Simulation summary

optB88-vdW on rev-vdW-DF2 geometries predicts that an ordered monolayer of the phosphonic acid C10H6F17O3P (R-PO(OH)2 → RPO3* + H2, R = 1H,1H,2H,2H-perfluorodecyl) on adsorbate-free Ru(0001) surface (2.65 molecules per nm², 1 per cell) (remark: not checked against measurements) has a reaction energy per molecule relative to the uncoated surface and gas-phase molecules (negative = favorable) of -2.99 eV.

BEEF-vdW on rev-vdW-DF2 geometries predicts that an ordered monolayer of the thiol C6H6S (R-SH → RS* + H*, R = phenyl, H* on a surface anion) on clean α-Al2O3(0001) surface (2.56 molecules per nm², 1 per cell) (remark: not checked against measurements) has a reaction energy per molecule relative to the uncoated surface and gas-phase molecules (negative = favorable) of -1.77 eV.

r2SCAN+rVV10 on rev-vdW-DF2 geometries gives an ordered monolayer of the phosphonic acid C2H7O3P (R-PO(OH)2 → RPO3H* + ½ H2, R = ethyl) on bare W(110) (4.72 molecules per nm², 1 per cell) (remark: not checked against measurements) a reaction energy per molecule relative to the uncoated surface and gas-phase molecules (negative = favorable) of -3.17 eV and a φ (uncoated substrate) of 5.02 eV.

BEEF-vdW on rev-vdW-DF2 geometries predicts that an ordered monolayer of the alkene C6H12 (Si-H* + R-CH=CH2 → Si-CH2CH2R*, R = butyl) on Si(111), with one H on each top Si atom (3.91 molecules per nm², 2 per cell) (remark: not checked against measurements) has a reaction energy per molecule relative to the uncoated surface and gas-phase molecules (negative = favorable) of -1.39 eV.

BEEF-vdW on rev-vdW-DF2 geometries predicts that an ordered monolayer of the phosphonic acid C12H27O3P (R-PO(OH)2 → RPO3* + H2, R = dodecyl) on adsorbate-free Cu(100) surface (4.51 molecules per nm², 2 per cell) (remark: not checked against measurements) has a reaction energy per molecule relative to the uncoated surface and gas-phase molecules (negative = favorable) of -1.32 eV and a φ (uncoated substrate) of 4.73 eV.

BEEF-vdW on rev-vdW-DF2 geometries predicts that an ordered monolayer of the thiol C10H5F17S (R-SH → RS* + ½ H2, R = 1H,1H,2H,2H-perfluorodecyl) on adsorbate-free Au(111) surface (3.43 molecules per nm², 1 per cell) (remark: not checked against measurements; without the metal adatoms that real thiolates bind; without the herringbone reconstruction) has a reaction energy per molecule relative to the uncoated surface and gas-phase molecules (negative = favorable) of -0.99 eV.

optB88-vdW on rev-vdW-DF2 geometries predicts that an ordered monolayer of the silanetriol C6H8O3Si (O-H* + R-Si(OH)3 → O-Si(OH)2R* + H2O, R = phenyl) on β-Si3N4(0001) with 6.0 OH and 6.0 NH per nm² (4 molecules per nm², 2 per cell) (remark: not checked against measurements; the silanes aren't cross-linked) has a reaction energy per molecule relative to the uncoated surface and gas-phase molecules (negative = favorable) of -1.03 eV.

optB88-vdW on rev-vdW-DF2 geometries predicts that an ordered monolayer of the phosphonic acid C11H25O3P (R-PO(OH)2 → RPO3H* + H*, R = undecyl, H* on a surface anion) on bare (101) surface of anatase TiO2 (2.58 molecules per nm², 1 per cell) (remark: not checked against measurements) has a reaction energy per molecule relative to the uncoated surface and gas-phase molecules (negative = favorable) of -3.56 eV.

BEEF-vdW on rev-vdW-DF2 geometries gives an ordered monolayer of the phosphonic acid C12H27O3P (R-PO(OH)2 → RPO3H* + ½ H2, R = dodecyl) on unfunctionalized TiN(100) (3.74 molecules per nm², 1 per cell) (remark: not checked against measurements) a reaction energy per molecule relative to the uncoated surface and gas-phase molecules (negative = favorable) of -3.12 eV and a φ (uncoated substrate) of 3.15 eV.

BEEF-vdW on rev-vdW-DF2 geometries predicts that an ordered monolayer of the silanetriol C11H26O3Si (O-H* + R-Si(OH)3 → O-Si(OH)2R* + H2O, R = undecyl) on α-quartz SiO2(0001) with a surface concentration of geminal silanols of 9.7 × 10¹⁴ cm⁻² (3.25 molecules per nm², 2 per cell) (remark: not checked against measurements; the silanes aren't cross-linked; includes a rearrangement of the surface) has a reaction energy per molecule relative to the uncoated surface and gas-phase molecules (negative = favorable) of -0.92 eV.

BEEF-vdW on rev-vdW-DF2 geometries predicts that an ordered monolayer of the phosphonic acid C11H23O3P (R-PO(OH)2 → RPO3H* + ½ H2, R = undec-10-enyl) on bare Co(0001) (3.17 molecules per nm², 1 per cell) (remark: not checked against measurements) has a reaction energy per molecule relative to the uncoated surface and gas-phase molecules (negative = favorable) of -1.77 eV and a φ (uncoated substrate) of 5.13 eV.

optB88-vdW on rev-vdW-DF2 geometries gives an ordered monolayer of the sulfonic acid C6H6O3S (R-SO3H → RSO3* + H*, R = phenyl, H* on a surface anion) on bare monoclinic HfO2(-111) (2.29 molecules per nm², 1 per cell) (remark: not checked against measurements) a reaction energy per molecule relative to the uncoated surface and gas-phase molecules (negative = favorable) of -3.76 eV.